Relaxed structures from a DFT study of an ordered monolayer of the thiol C8H18S (R-SH → RS* + ½ H2, R = octyl) on bare Ni(111)

They can include metastable forms, forms that only their symmetry keeps from distorting, and reference structures, such as a clean host or a free molecule. Many lattices were held, and may come from another functional. Learned potentials proposed many of the starting structures, and made any amorphous part.

A slab (16 C, 34 H, 28 Ni and 2 S atoms, net moment 17.1 μB), relaxed in rev-vdW-DF2 with the first 14 atoms held:
80
Lattice="-8.576 -2.122 0 0 -4.244 0 0 0 36" pbc="T T F"
Ni -6.126 -4.951 1
Ni -3.675 -4.951 1
Ni -7.351 -2.829 1
Ni -4.901 -2.829 1
Ni -2.45 -2.829 1
Ni 0 -2.829 1
Ni -1.225 -0.707 1
Ni -7.351 -5.659 3.001
Ni -6.126 -3.537 3.001
Ni -3.675 -3.537 3.001
Ni -1.225 -3.537 3.001
Ni -4.901 -1.415 3.001
Ni -2.45 -1.415 3.001
Ni 0 -1.415 3.001
Ni -7.35 -4.255 5.024
Ni -4.901 -4.232 5.028
Ni -2.443 -4.249 5.022
Ni -0.007 -4.24 5.031
Ni -6.125 -2.122 5.012
Ni -3.677 -2.124 5.014
Ni -1.218 -2.117 5.021
Ni -3.664 -4.924 7.01
Ni -7.364 -2.836 6.966
Ni -2.455 -2.846 6.991
Ni -6.161 -4.945 7.059
Ni -0.013 -2.854 7.093
Ni -4.91 -2.841 7.09
Ni -1.259 -0.726 7.113
S -5.042 -1.441 8.756
S -0.584 -1.785 8.896
H -2.397 -3.368 9.443
H -6.96 -2.59 9.725
C -1.849 -2.592 10.009
C -6.238 -1.863 10.129
H -2.562 -1.793 10.272
H -6.776 -5.17 10.352
H -0.535 -4.032 10.93
H -4.945 -3.324 11.043
C -1.152 -3.168 11.237
C -5.49 -2.406 11.334
H -0.453 -2.413 11.647
H -4.724 -1.676 11.662
H -2.849 -4.329 11.939
H -7.212 -3.426 12.155
C -2.13 -3.588 12.341
C -6.443 -2.705 12.495
H -2.735 -2.712 12.645
H -6.99 -1.783 12.769
H -0.857 -0.826 13.279
H -5.187 -4.186 13.449
C -1.429 -4.169 13.572
C -5.735 -3.265 13.727
H -0.68 -3.44 13.939
H -4.963 -2.545 14.065
H -3.143 -0.997 14.349
H -7.463 -4.279 14.538
C -2.384 -4.521 14.714
C -6.687 -3.567 14.883
H -2.947 -3.616 15.011
H -7.229 -2.644 15.165
H -1.134 -1.777 15.655
H -5.439 -5.062 15.824
C -1.685 -0.861 15.943
C -5.987 -4.144 16.113
H -0.917 -4.391 16.3
H -5.215 -3.431 16.463
H -3.408 -1.9 16.728
H -7.707 -5.177 16.907
C -2.644 -1.185 17.09
C -6.94 -4.464 17.265
H -3.198 -4.514 17.37
H -7.489 -3.548 17.549
H -1.403 -2.685 18.081
H -5.688 -1.722 18.237
C -1.952 -1.76 18.325
C -6.236 -5.043 18.491
H -1.224 -1.044 18.743
H -5.503 -4.328 18.903
H -2.678 -1.999 19.118
H -6.951 -5.287 19.293

A slab (16 C, 34 H, 28 Ni and 2 S atoms, net moment 17.1 μB), relaxed in rev-vdW-DF2 with the first 14 atoms held:
80
Lattice="-8.576 -2.122 0 0 -4.244 0 0 0 36" pbc="T T F"
Ni -6.126 -4.951 1
Ni -3.675 -4.951 1
Ni -7.351 -2.829 1
Ni -4.901 -2.829 1
Ni -2.45 -2.829 1
Ni 0 -2.829 1
Ni -1.225 -0.707 1
Ni -7.351 -5.659 3.001
Ni -6.126 -3.537 3.001
Ni -3.675 -3.537 3.001
Ni -1.225 -3.537 3.001
Ni -4.901 -1.415 3.001
Ni -2.45 -1.415 3.001
Ni 0 -1.415 3.001
Ni -7.356 -4.252 5.047
Ni -4.904 -4.244 5.001
Ni -2.446 -4.233 5.007
Ni -6.131 -2.116 5.033
Ni -3.676 -2.125 5
Ni -1.215 -2.118 5.009
Ni -8.572 -2.132 5.052
Ni -3.676 -4.948 6.971
Ni -4.836 -2.818 7.018
Ni -2.462 -2.812 7.029
Ni -6.104 -4.954 7.063
Ni -0.003 -2.865 7.095
Ni -7.374 -2.825 7.084
Ni -1.255 -0.695 7.057
S -6.119 -3.511 8.719
S -1.283 -2.212 8.78
H -2.751 -4.02 9.589
H -7.315 -5.296 9.829
C -2.267 -3.164 10.084
C -6.761 -4.426 10.21
H -3.048 -2.459 10.418
H -7.478 -3.723 10.667
H -5.012 -1.331 10.721
H -0.593 -4.296 10.799
C -5.672 -4.821 11.191
C -1.337 -3.587 11.209
H -5.041 -3.948 11.44
H -0.772 -2.709 11.572
H -2.618 -0.884 12.05
H -6.93 -2.021 12.2
C -2.063 -4.235 12.392
C -6.314 -5.385 12.464
H -2.826 -3.533 12.782
H -7.024 -4.633 12.865
H -0.358 -1.096 13.141
H -4.622 -2.284 13.187
C -1.107 -0.375 13.524
C -5.333 -1.524 13.568
H -4.722 -4.888 13.843
H -0.532 -3.725 13.833
H -2.379 -1.869 14.442
H -6.652 -2.945 14.528
C -1.806 -0.972 14.745
C -6.043 -2.064 14.81
H -2.555 -4.492 15.121
H -6.765 -5.547 15.169
H -0.117 -2.086 15.519
H -4.393 -3.216 15.604
C -0.852 -1.34 15.882
C -5.105 -2.443 15.955
H -4.489 -1.567 16.232
H -0.261 -0.449 16.169
H -2.168 -2.775 16.816
H -6.479 -3.816 16.896
C -1.569 -1.895 17.113
C -5.844 -2.96 17.189
H -6.539 -2.177 17.546
H -2.295 -1.142 17.474
H -8.477 -5.163 17.93
H -4.228 -4.176 18.009
C -4.919 -3.378 18.331
C -0.629 -2.279 18.255
H -0.057 -1.407 18.614
H -4.306 -2.531 18.681
H -1.184 -2.692 19.112
H -5.489 -3.758 19.193

A slab (16 C, 34 H, 28 Ni and 2 S atoms, net moment 17.1 μB), relaxed in rev-vdW-DF2 with the first 14 atoms held:
80
Lattice="-8.576 -2.122 0 0 -4.244 0 0 0 36" pbc="T T F"
Ni -6.126 -4.951 1
Ni -3.675 -4.951 1
Ni -7.351 -2.829 1
Ni -4.901 -2.829 1
Ni -2.45 -2.829 1
Ni 0 -2.829 1
Ni -1.225 -0.707 1
Ni -7.351 -5.659 3.001
Ni -6.126 -3.537 3.001
Ni -3.675 -3.537 3.001
Ni -1.225 -3.537 3.001
Ni -4.901 -1.415 3.001
Ni -2.45 -1.415 3.001
Ni 0 -1.415 3.001
Ni -4.91 -4.255 5.023
Ni -7.357 -4.246 5.026
Ni -2.46 -4.241 5.017
Ni -6.127 -2.129 4.999
Ni -3.673 -2.114 5.03
Ni -1.23 -2.135 5.043
Ni 0 -0.002 5.017
Ni -6.107 -4.978 7.047
Ni -7.321 -2.864 7.041
Ni -4.898 -2.834 6.981
Ni -1.233 -0.71 6.975
Ni -3.684 -4.961 7.087
Ni -2.431 -2.826 7.098
Ni -0.026 -2.785 7.082
S -7.38 -5.639 8.723
S -3.35 -3.724 8.856
H -1.524 -1.019 9.312
H -6.011 -3.899 9.78
C -2.075 -4.546 9.949
C -6.561 -4.768 10.172
H -1.376 -3.748 10.249
H -5.836 -5.499 10.571
H -8.317 -3.663 10.697
H -3.528 -1.651 10.796
C -2.699 -1.008 11.144
C -7.627 -4.379 11.18
H -8.227 -5.27 11.447
H -1.933 -1.701 11.543
H -3.998 -3.706 11.953
H -6.442 -2.878 12.213
C -3.158 -4.343 12.285
C -7.061 -3.763 12.462
H -2.335 -3.65 12.546
H -6.38 -4.486 12.95
H -0.247 -0.485 12.961
H -4.404 -1.554 13.301
C -8.165 -3.358 13.441
C -3.549 -0.889 13.534
H -0.233 -2.115 13.645
H -2.714 -1.564 13.801
H -4.756 -3.623 14.516
H -6.978 -1.936 14.56
C -3.886 -4.265 14.746
C -7.641 -2.801 14.763
H -3.046 -3.571 14.937
H -0.784 -3.703 15.255
H -7.004 -3.563 15.252
C -0.169 -0.25 15.729
H -4.987 -1.541 15.832
H -0.856 -1.102 15.904
C -4.161 -5.072 16.015
H -3.274 -1.451 16.241
H -7.513 -5.27 16.884
H -5.405 -3.623 17.027
C -8.211 -6.108 17.069
C -4.489 -4.209 17.232
H -3.686 -3.465 17.372
H -7.61 -2.662 17.544
H -1.346 -2.733 17.581
C -0.737 -3.537 18.028
H -1.416 -4.37 18.273
H -5.495 -1.485 18.439
C -4.671 -5.003 18.525
H -3.758 -1.326 18.776
H -0.32 -3.155 18.974
H -4.894 -4.339 19.375

A slab (8 C, 17 H, 16 Ni and 1 S atoms, net moment 10.1 μB), relaxed in rev-vdW-DF2 with the first 8 atoms held:
42
Lattice="-2.4503 4.244 0 -4.9006 0 0 0 0 36" pbc="T T F"
Ni -4.901 1.415 1
Ni -2.45 1.415 1
Ni -6.126 3.537 1
Ni -3.675 3.537 1
Ni -3.675 0.707 3.001
Ni -1.225 0.707 3.001
Ni -4.901 2.829 3.001
Ni -2.45 2.829 3.001
Ni -4.896 0.003 5.013
Ni -2.453 0.001 5.011
Ni -3.677 2.122 5.003
Ni -1.228 2.121 5.044
Ni -3.666 3.538 6.977
Ni -4.919 1.442 7.055
Ni -2.446 1.421 7.052
Ni -6.108 3.488 7.074
S -3.665 0.639 8.712
H -1.469 0.896 9.765
C -2.498 0.909 10.156
H -2.636 3.051 10.164
H -2.656 0.034 10.809
C -2.845 2.211 10.852
H -3.931 2.239 11.06
H -5.889 2.343 11.967
H -4.61 0.311 12.204
C -2.077 2.392 12.162
H -2.299 1.546 12.84
C -2.414 3.705 12.865
H -3.51 3.761 13.015
H -5.518 3.81 14.069
C -6.615 3.867 14.213
H -4.241 1.784 14.291
C -4.516 0.923 14.93
H -1.974 3.009 14.862
H -0.714 0.983 15.056
H -2.744 1.02 16.163
C -3.841 1.062 16.295
H -3.954 3.236 16.437
H -4.103 0.188 16.918
C -4.22 2.345 17.029
H -5.306 2.387 17.216
H -3.71 2.421 18.002

A slab (8 C, 17 H, 16 Ni and 1 S atoms, net moment 9.8 μB), relaxed in rev-vdW-DF2 with the first 8 atoms held:
42
Lattice="-4.9006 0 0 0 -4.244 0 0 0 36" pbc="T T F"
Ni -2.45 -2.829 1
Ni 0 -2.829 1
Ni -3.675 -0.707 1
Ni -1.225 -0.707 1
Ni -3.675 -3.537 3.001
Ni -1.225 -3.537 3.001
Ni -2.45 -1.415 3.001
Ni 0 -1.415 3.001
Ni -2.45 -4.243 5.029
Ni -3.673 -2.118 5.011
Ni -1.224 -2.119 5.008
Ni 0 -0.008 5.05
Ni -4.898 -2.81 6.994
Ni -2.44 -2.829 7.022
Ni -3.706 -0.66 7.095
Ni -1.195 -0.681 7.093
S -2.466 -1.262 8.744
H -1.707 -3.549 9.977
H -4.171 -3.445 10.21
C -2.271 -0.204 10.273
C -3.61 -4.102 10.902
H -1.65 -0.818 10.948
H -4.211 -0.779 11.024
H -2.812 -2.504 12.131
C -3.415 -3.422 12.262
H -0.425 -2.402 12.346
H -2.811 -4.084 12.914
C -4.715 -3.073 12.982
H -0.417 -3.991 13.119
H -3.866 -1.503 14.206
C -4.474 -2.417 14.343
H -1.457 -1.361 14.503
H -3.857 -3.096 14.963
C -0.85 -2.066 15.104
H -1.471 -2.975 15.218
H -4.847 -0.559 16.363
C -0.58 -1.458 16.481
H -2.457 -0.365 16.672
H -4.885 -2.171 17.081
C -1.852 -1.091 17.24
H -2.481 -1.979 17.415
H -1.626 -0.643 18.221

A slab (8 C, 17 H, 16 Ni and 1 S atoms, net moment 10.2 μB), relaxed in rev-vdW-DF2 with the first 8 atoms held:
42
Lattice="-2.4503 4.244 0 -4.9006 0 0 0 0 36" pbc="T T F"
Ni -4.901 1.415 1
Ni -2.45 1.415 1
Ni -6.126 3.537 1
Ni -3.675 3.537 1
Ni -3.675 0.707 3.001
Ni -1.225 0.707 3.001
Ni -4.901 2.829 3.001
Ni -2.45 2.829 3.001
Ni -2.449 0 5.004
Ni -6.121 2.119 5.011
Ni -3.681 2.125 5.023
Ni -0.006 0.002 5.05
Ni -2.436 1.407 6.98
Ni -6.119 3.532 7
Ni -4.882 1.375 7.111
Ni -3.656 3.546 7.094
S -4.525 2.609 8.856
H -2.293 1.704 9.335
C -3.105 2.102 9.968
H -2.602 4.184 10.121
H -3.483 1.284 10.603
C -2.654 3.303 10.788
H -6.52 3.115 11.13
H -4.586 3.732 11.673
C -3.538 3.593 12
H -5.645 1.477 12.147
H -3.536 2.712 12.669
C -0.642 0.58 12.784
H -4.462 0.491 13.014
H -2.497 0.824 13.871
C -1.412 0.778 14.088
H -6.087 2.926 14.232
H -3.721 4.135 14.733
C -5.905 2.032 14.858
H -4.813 2.008 15.04
H -2.824 2.207 16.006
C -1.734 2.185 16.192
H -3.955 0.102 16.372
H -1.552 1.288 16.812
C -6.225 3.435 16.965
H -5.151 3.41 17.215
H -6.784 3.531 17.909

A slab (8 C, 17 H, 20 Ni and 1 S atoms, net moment 12.2 μB), relaxed in rev-vdW-DF2 with the first 10 atoms held:
46
Lattice="-6.1257 2.122 0 0 -4.244 0 0 0 36" pbc="T T F"
Ni -2.45 -2.829 1
Ni 0 -2.829 1
Ni -3.675 -0.707 1
Ni -1.225 -0.707 1
Ni -4.901 1.415 1
Ni -1.225 -3.537 3.001
Ni -4.901 -1.415 3.001
Ni -2.45 -1.415 3.001
Ni 0 -1.415 3.001
Ni -3.675 0.707 3.001
Ni -0.006 -4.241 5.012
Ni -3.67 -2.128 5.019
Ni -1.229 -2.118 5.04
Ni -4.913 -0.005 5.022
Ni -2.453 0.002 5.011
Ni -3.681 -0.716 7
Ni -1.231 -0.711 7.045
Ni -4.897 1.406 6.998
Ni -2.513 -2.826 7.068
Ni -6.066 -0.704 7.075
S -1.178 -3.523 8.706
H -5.174 0.753 9.555
H -1.461 -1.226 10.115
C -0.825 -0.329 10.208
H -4.857 -1.91 10.292
C -5.487 1.429 10.377
H -1.182 0.283 11.051
H -3.534 -0.437 11.257
C -5.273 0.759 11.738
H -5.942 -0.12 11.824
H -3.158 -3.062 11.861
C -3.837 0.319 12.006
H -5.592 1.455 12.537
H -1.996 -1.57 13.069
C -3.669 -0.239 13.42
H -1.53 0.065 13.548
H -4.391 -1.066 13.57
C -2.265 -0.739 13.75
H -3.955 0.544 14.148
H -0.454 -2.574 14.879
C -2.121 -1.202 15.201
H -2.872 -1.99 15.403
H -6.087 1.179 15.385
C -0.724 -1.726 15.531
H -2.373 -0.362 15.874
H -0.655 -2.07 16.575

A slab (8 C, 17 H, 20 Ni and 1 S atoms, net moment 12.3 μB), relaxed in rev-vdW-DF2 with the first 10 atoms held:
46
Lattice="-6.1257 2.122 0 0 -4.244 0 0 0 36" pbc="T T F"
Ni -2.45 -2.829 1
Ni 0 -2.829 1
Ni -3.675 -0.707 1
Ni -1.225 -0.707 1
Ni -4.901 1.415 1
Ni -1.225 -3.537 3.001
Ni -4.901 -1.415 3.001
Ni -2.45 -1.415 3.001
Ni 0 -1.415 3.001
Ni -3.675 0.707 3.001
Ni -3.671 -2.129 5.007
Ni -1.219 -2.118 5.014
Ni -4.908 -0.013 5.023
Ni -2.45 0.008 5.014
Ni -0.007 -0.003 5.035
Ni -3.681 -0.702 6.99
Ni -4.872 1.411 6.994
Ni -2.462 -2.821 7.053
Ni -6.077 -0.736 7.096
Ni -1.237 -0.685 7.062
S -1.194 -2.161 8.737
H -4.123 1.165 9.501
H -3.671 -1.494 10.138
H -1.925 0.199 10.057
C -2.075 -2.961 10.181
C -3.541 -2.581 10.304
H -1.504 -2.619 11.062
H -0.052 -0.955 11.148
H -5.655 -1.486 11.705
C -4.085 1.278 11.681
H -3.971 0.187 11.836
C -5.541 1.674 11.899
H -3.465 -2.488 12.464
H -2.015 -0.894 12.925
C -6.013 1.35 13.315
H -1.463 -3.536 13.417
H -5.886 0.265 13.505
C -1.327 -0.372 13.619
H -5.343 -2.39 14.039
H -3.88 -0.805 14.702
C -1.733 -0.671 15.063
H -3.338 0.797 15.237
H -1.579 -1.747 15.267
C -3.178 -0.285 15.374
H -1.048 -0.134 15.746
H -3.454 -0.537 16.41

A slab (8 C, 17 H, 20 Ni and 1 S atoms, net moment 12.4 μB), relaxed in rev-vdW-DF2 with the first 10 atoms held:
46
Lattice="-6.1257 2.122 0 0 -4.244 0 0 0 36" pbc="T T F"
Ni -2.45 -2.829 1
Ni 0 -2.829 1
Ni -3.675 -0.707 1
Ni -1.225 -0.707 1
Ni -4.901 1.415 1
Ni -1.225 -3.537 3.001
Ni -4.901 -1.415 3.001
Ni -2.45 -1.415 3.001
Ni 0 -1.415 3.001
Ni -3.675 0.707 3.001
Ni -3.673 -2.128 5.003
Ni -1.22 -2.11 5.043
Ni -4.91 -0.008 5.024
Ni -2.445 -0.001 5.019
Ni -0.008 0.003 5.025
Ni -2.466 -2.824 7.006
Ni -3.663 -0.716 7
Ni -4.876 1.396 6.994
Ni -6.087 -0.719 7.096
Ni -1.23 -0.721 7.117
S -0.738 -3.786 8.893
H -5.042 0.973 9.22
H -4.033 -1.031 9.776
C -5.557 1.694 9.885
C -4.558 -1.623 10.553
H -0.002 -1.017 10.624
H -2.972 -3.081 10.67
H -5.081 -0.903 11.208
C -3.534 -2.424 11.36
H -2.044 -0.862 11.437
C -2.552 -1.551 12.138
H -4.063 1.151 12.067
H -0.941 -2.987 12.192
H -3.108 -0.906 12.845
C -1.518 -2.37 12.908
H -0.024 -0.813 13.101
H -2.041 -3.09 13.565
C -0.557 -1.532 13.752
H -5.124 -0.9 13.803
H -1.139 -0.917 14.466
C -5.666 -0.255 14.519
H -4.089 1.249 14.685
H -0.081 -3.067 15.191
C -4.66 0.561 15.331
H -3.937 -0.094 15.845
H -5.163 1.17 16.098
